amorphous InGaZnO4, O atom (bonded to 2 Ga and 1 Zn; 2.94 Å from the defect) at an O vacancy (charge +2; the missing O was bonded to 2 In and 1 Ga; nearest metals In at 2.3 Å, In at 2.5 Å, Ga at 3.0 Å, In at 3.2 Å and Ga at 3.4 Å) | LAK on r2SCAN geometries (remark: such values missed their lab check; a learned potential made the glass) | electric quadrupole coupling constant C_Q of the O-17 nucleus: 4.29 MHz